rev-vdW-DF2 predicts that CHCCHCO adsorbed on Al/Ru-terminated RuAl(110) (remark: this method missed its lab check on binding energies) has a harmonic free energy of adsorption at 10 Pa (200 °C) of -2.78 eV, a harmonic free energy of adsorption at 10 Pa (300 °C) of -2.46 eV and a harmonic free energy of adsorption at 10 Pa (400 °C) of -2.14 eV.
rev-vdW-DF2 predicts that CH3Br adsorbed on the (131) surface of C54-phase TiSi2 with mixed Si/Ti termination (lattice parameters a < b < c) (remark: this method missed its lab check on binding energies) has a harmonic free energy of adsorption at 10 Pa (200 °C) of 0.13 eV, a harmonic free energy of adsorption at 10 Pa (300 °C) of 0.35 eV and a harmonic free energy of adsorption at 10 Pa (400 °C) of 0.57 eV.